First-principles data

(100) SnGe4Si surface (I-4m2, No. 119), hydrogen-terminated film, 8.2 Å thick; r²SCAN; E_vac − E_VBM 4.5 eV
magnesium cadmium zinc oxide MgCd2Zn5O8 (Pm, No. 6); HSE; calculated max. energy gap near EF 1.871 eV; calculated occupied-unoccupied gap 1.871 eV